First-principles data

We ran r2SCAN+rVV10 on the band of the umbrella of CH3 bonded to N (mixed with the antisymmetric deformation of CH3 bonded to N; 2 modes per cell) at the reacting site after the step SiMe3(NMe2) → SiMe3* + NMe2* on Mo(110) with 0.5 ML O in threefold hollows, (2×1) (slab model with a cell area of 1.1 nm²) (remark: such values missed their lab check in r2SCAN+rVV10; the product may have lower forms) and found that its harmonic wavenumber of the band's lowest mode is 1393 cm-1 and its harmonic wavenumber of the band's highest mode is 1410 cm-1.
When the etch step (*Si)2(*SiBr)SiBr + H2O(g) + H2O(g) → (*Si)2(*SiBr)Si(OH) + HBr(g) + H2O(g) (H2O replacing Br, with a second H2O as the proton's relay) on (2×1)-reconstructed Si(100) surface with each dimer atom capped by a single Br (lateral cell size: 1.18 nm²) is calculated with HSE06-D3(BJ)//r2SCAN+rVV10 with a CCSD(T) cluster correction (remark: r2SCAN+rVV10 missed its lab check on barriers), the activation barrier (from the adsorbed state) is 0.81 eV, the transition-state energy (relative to the separated reactants) is 0.30 eV, the reverse barrier (from the adsorbed products) is 0.64 eV and the overall barrier (largest rise from any state to a later one, desorption included) is 0.81 eV.
When the gas-phase dissociative electron attachment e⁻ + GeMe3(NHMe) → GeMe2(NHMe) + CH3⁻ is calculated with CCSD(T)//ωB97X-D3(BJ) (remark: not checked against measurements), the thermochemical threshold energy at 0 K is 3.30 eV.
We ran transition-state theory on r2SCAN+rVV10 on the etch step (*O)2SiF2 + HF(g) + NH3(g) → (*O)SiF3 + *OH + NH3(g) (HF breaking the Si-O back bond, with NH3 as the proton's relay; once the site has reacted with 1 HF) on hydroxylated α-cristobalite SiO2(101) with 4.9 single silanols per nm² (in-plane supercell area: 1.63 nm2) (remark: this method missed its lab check on barriers; a higher saddle may lie on the way; the products lie above the transition state) and found that its log10 of the rate constant of crossing the barrier in s⁻¹ (from the adsorbed state, 25 °C) is 2.5, its log10 of the rate constant of crossing the barrier in s⁻¹ (from the adsorbed state, 250 °C) is 7.1 and its log10 of the rate constant of crossing the barrier in s⁻¹ (from the adsorbed state, 600 °C) is 9.6.
When Au at an interstitial site in ordered Hf0.5Zr0.5O2 (P21) (ordered compound, μi set to the pure elements) is calculated with rev-vdW-DF2 with HSE06 band edges (remark: a lower state may be missing; not checked against measurements), the formation energy with Fermi level in mid gap is 6.83 eV and the most stable charge with Fermi level in mid gap is 1 e.
We ran rev-vdW-DF2 on Ni(CH3CH(CH3)NC(CH3)NC(CH3)CH3) adsorbate on NiAl(100) with Al termination (remark: this method missed its lab check) and found that its formation energy (against Ni(s), CH4(g), NH3(g) and H2(g)) is 4.39 eV.
We ran HSE06 on r2SCAN geometries on an H atom (neighbours Ga at 1.59 Å (which has 3 O); nearest O at 2.50 and 2.60 Å) at an O vacancy with one H 3.5 Å away (charge 0; as H on metal; the missing O was bonded to 1 In, 1 Ga and 2 Zn; the metals nearest to the vacant site are In at 1.7 Å, In at 2.2 Å, In at 2.3 Å, Zn at 2.9 Å and Ga at 3.4 Å) in In-Ga-Zn oxide (amorphous, 4:2:3 metal atomic ratio) (remark: a learned potential made the glass; this form is never the stable one in HSE06) and found that its net s spin on the atom (in its PAW sphere) is 0.002 electrons.
When dissolved Os in rhodium silicide (Pnma) (element-rich limits at μi = μi(pure element) or where a vacancy formation energy reaches zero, other compounds neglected) is calculated with RPBE on r2SCAN geometries (remark: the same calculation in r2SCAN missed its lab check), the equilibrium activation energy of diffusion by Rh vacancies, from its most stable site (Rh-rich) is 5.53 eV and the equilibrium activation energy of diffusion by Rh vacancies, from its most stable site (Si-rich) is 3.95 eV.
When the reaction Ru(tmm)(CO)3(g) + AlH(CH3)2(g) → RuAl(s) + 2 CH3CCH(g) + 3 CO(g) + 5/2 H2(g) (tmm: trimethylenemethane) is calculated with CCSD(T) with measured sublimation enthalpies and rev-vdW-DF2's formation energy of the solid, the reaction enthalpy at 298 K is 3.20 eV.
When the Zr–O complex (Zr_Y–O_i) in cubic yttrium oxide (Ia-3) (charge 0, spin 1/2, on the Y site with 6 O at a mean 2.28 Å, about C1 symmetry, nucleus: Y with 7 O at 2.24 to 2.48 Å, 2.3 Å from the atom with the most spin) is calculated with r2SCAN on HSE06 geometries (remark: this charge is never the stable one; the isotropic part lacks core polarization), the isotropic ⁸⁹Y hyperfine coupling a is 5.75 MHz and the axial ⁸⁹Y hyperfine coupling b (A∥ = a + 2b) is -0.71 MHz.
When AlHCl2 adsorbed on η2-CuAl(001) terminated by Al and Cu (axes b < c < a) is calculated with detailed balance with unit sticking on RPBE//rev-vdW-DF2 (remark: the same calculation in rev-vdW-DF2 missed its lab check on binding energies), the log10 of the desorption rate constant in s⁻¹ (200 °C) is 3.8, the log10 of the desorption rate constant in s⁻¹ (300 °C) is 6.1 and the log10 of the desorption rate constant in s⁻¹ (400 °C) is 7.6.
We ran r2SCAN ΔSCF on a Zn atom (neighbours O at 1.92, 1.95 and 1.99 Å; H at 1.63 Å; nearest metal Zn at 2.80 Å; 1.63 Å from the defect) at an O vacancy holding one H (charge -1; as H on metal; the missing O was bonded to 4 Zn; nearest metals Zn at 1.8 Å, Zn at 1.8 Å, Zn at 2.0 Å, Zn at 2.1 Å and Zn at 2.9 Å) in amorphous oxide of In and Zn in the atomic ratio 1:2 (remark: not checked against measurements; a learned potential made the glass; it may ionize in a larger cell; metals trap two of the electrons, and in HSE06 such forms are almost never as stable as charge +1; without the cell's charged background, about 0.2 eV higher per unit of positive charge) and found that its core-level Zn 2p binding-energy shift (relative to its element's mean in the defect-free film) is 0.11 eV.